Computed values

Compound & Space group & Method & Result \\
\hline
TaNbW intermetallic & C2/m, No. 12 & r²SCAN & resistivity times mean free path along worst axis 11.0 ×10⁻¹⁶ Ω m² \\
Sc5Rh6Sn intermetallic & Immm, No. 71 & r²SCAN & resistivity times mean free path along worst axis 23.5 ×10⁻¹⁶ Ω m² \\
cerium chromium boride CeCrB4 & Pbam, No. 55 & r²SCAN & resistivity times mean free path along worst axis 46.1 ×10⁻¹⁶ Ω m² \\
ErNiGa2 & Cmcm & r²SCAN & resistivity times mean free path along worst axis 22.7 ×10⁻¹⁶ Ω m² \\
Ti2GaAl2 intermetallic & P4/m, No. 83 & r²SCAN & resistivity times mean free path along worst axis 18.3 ×10⁻¹⁶ Ω m² \\
Sc4Mg3Au & P4/mmm & r²SCAN & resistivity times mean free path along worst axis 22.1 ×10⁻¹⁶ Ω m² \\
Ni2CuZn9 intermetallic & P-1, No. 2 & r²SCAN & resistivity times mean free path along worst axis 13.2 ×10⁻¹⁶ Ω m² \\
SrScRh6B4 & Pmmm & r²SCAN & resistivity times mean free path along worst axis 29.0 ×10⁻¹⁶ Ω m²; spin polarisation of current 7 % \\